Q: What does r2SCAN meta-GGA give for BaRh6Si4 (P-6m2)?
A: The λ_ep⟨(ħω)²⟩ in r²SCAN, including any correction for spin–orbit coupling is 145 meV² and the α²F-weighted log-average phonon energy from r2SCAN, including any correction for SOC is 20.7 meV.